[r2SCAN+rVV10] Mg3P2 (P-3m1): heat of formation = -0.78 eV per atom; vs observed: Mg3P2 (Ia-3): formation enthalpy -464.6 kJ/mol (298 K, relative to white phosphorus)
[r2SCAN] Mn2RhH (I-4m2, no. 119): RMS Fermi velocity vF,rms = 3.35 10⁵ m/s, majority-spin plasma frequency squared minus minority-spin plasma frequency squared = 0.0 eV²
[anisotropic Eliashberg theory in PBEsol] BaSr2Ca (Fm-3m): superconducting transition temperature from anisotropic Eliashberg theory = 0.0 K
[r2SCAN+rVV10] Au2(SO4)3 (Cc, no. 9): ρ_calc = 3.65 g/cm3, signed distance to the hull of all other phases (positive above) = 26 meV/atom, cohesive energy = 3.92 eV per atom